Computed values

the gas-phase protolysis Ni(EtCp)2 + CH3OH → Ni(CH3O)(EtCp) + EtCpH (EtCpH: 1-ethylcyclopentadiene) was studied in ωB97X-D3(BJ), where its d(Ni–O) of the new bond in the first product equals 1.75 Å, its Mayer bond index for the Ni-O bond formed in the first product equals 0.96, its Hirshfeld charge of Ni in the first product equals 0.30 e, its H–C internuclear separation for the new bond in the second-listed product equals 1.11 Å and its Mayer bond index for the H-C bond formed in the second product equals 0.92. Within ωB97X-D3(BJ), the reactant complex of the gas-phase ligand exchange Ni(acac)2 + Al(CH3)2Cl → Ni(acac)Cl + Al(acac)(CH3)2 (triplet; acac: acetylacetonate) is found to have a d(Ni–O) for the bond broken by the reaction of 2.00 Å, a Mayer bond order for the nickel–oxygen bond that undergoes cleavage in the reaction of 0.73, a d(Al–Cl) for the bond broken by the reaction of 2.15 Å, a Mayer bond order for the aluminum–chlorine bond that undergoes cleavage in the reaction of 1.06, a r(Ni–Cl) for the bond made in the reaction of 4.45 Å and a Ni-Cl MBO (bond formed on reaction) of 0.00.